CsPbNbS4 (P21/m) by r2SCAN+rVV10 shifted to the HSE06 gap → static refractive index n(0) 2.38, optical permittivity ε_opt 5.69, refractive index at 589 nm 2.57, birefringence Δn at long wavelengths 0.154, refractive-index anisotropy at 589 nm 0.223, Abbe's number 9.3
Y7RuBr12 (R-3) by r2SCAN+rVV10 → calculated band gap in the semiconducting spin channel 0.42 eV
Cs2SrMgAs2 (#115) by r2SCAN+rVV10 → ΔE(VB1–VB2) 0.32 eV
KLaF4 (#62) by r2SCAN shifted to the HSE06 gap → static refractive index n(0) 1.50, optical permittivity ε_opt 2.26, refractive index at 589 nm 1.51, birefringence Δn at long wavelengths 0.010, refractive-index anisotropy at 589 nm 0.010, Abbe's number 100
Ba2ZrO3 (#71) by r²SCAN → stiffness coefficient c44 44.3 GPa, stiffness coefficient c55 30.9 GPa, stiffness coefficient c66 49.6 GPa
K2U(BO3)2 (#166) by HSE → calculated bandgap 2.93 eV
Li2CdUSe4 (#10) by r²SCAN → electron band mass 4.60 m_e
Mn2Ti2O7 (C2/m) by r2SCAN+U → 300 K effective density of valence-band states NV 3.9e+19 cm^-3, ΔE to next VB (same spin) 0.48 eV, absolute energy difference between the majority- and minority-spin VBMs 1.55 eV